{"compound": "reaction of Ir(acac)2* with H* to form Ir(acac)* and Hacac* on the Ir(211) surface", "system": "Hacac: acetylacetone (enol), acac: acetylacetonate", "method": "harmonic transition-state theory on optB88-vdW//rev-vdW-DF2", "remark": "the same calculation in rev-vdW-DF2 missed its lab check on barriers; the path may rise further; a lower path, on which other bonds change too, may exist; the barrier may be far too high, as the path may not begin at the reactant's lowest pose; only an estimate, as no saddle converged", "log10 k_fwd (s⁻¹ per site, unit coverages) at 200 °C": -9.0, "log10 k_fwd (s⁻¹ per site, unit coverages) at 300 °C": -5.3, "log10 k_fwd (s⁻¹ per site, unit coverages) at 400 °C": -2.7, "log10 of the reverse rate coefficient in s⁻¹ per surface site at 300 °C, for unit coverages of the reacting species": -2.5}
{"compound": "carbon-depositing step CCHC* → CHC* + C* on the (111) face of rhodium", "method": "harmonic transition-state theory on rev-vdW-DF2", "remark": "this method missed its lab check on barriers", "log10 k_f(200 °C) in s⁻¹": 2.1, "log10 k_f(300 °C) in s⁻¹": 4.2, "log10 k_f(400 °C) in s⁻¹": 5.6, "log10 of the reverse rate coefficient in s⁻¹ per surface site at 300 °C, for unit coverages of the reacting species": 3.1}
{"compound": "surface reaction Si2H6* + Br* → SiH3SiH2* + HBr* on the Si-terminated (111) surface of C54 TiSi2", "method": "harmonic transition-state theory on optB88-vdW//rev-vdW-DF2", "remark": "the same calculation in rev-vdW-DF2 missed its lab check on barriers", "log10 k_fwd (s⁻¹ per site, unit coverages) at 200 °C": 2.0, "log10 k_fwd (s⁻¹ per site, unit coverages) at 300 °C": 3.8, "log10 k_fwd (s⁻¹ per site, unit coverages) at 400 °C": 5.2, "log10 of the reverse rate coefficient in s⁻¹ per surface site at 300 °C, for unit coverages of the reacting species": 10.5}
{"compound": "CHCHCHC* dissociation to CCHCHC* + H* at the (0001) surface of cobalt", "method": "harmonic transition-state theory on rev-vdW-DF2", "remark": "this method missed its lab check on barriers", "log10 k_f(200 °C) in s⁻¹": 9.9, "log10 k_f(300 °C) in s⁻¹": 10.5, "log10 k_f(400 °C) in s⁻¹": 11.0, "log10 of the reverse rate coefficient in s⁻¹ per surface site at 300 °C, for unit coverages of the reacting species": 9.1}